DFT results

Ga3Zr5C (21-30) surface [#193] / DFT (r2SCAN) / WF 4.49 eV